DFT results

We ran hybrid DFT (HSE06) on SnGeSi₄ (010) (Cm) (4.0 Å film, hydrogen-capped) and found that its E_vac − E_VBM is 5.5 eV.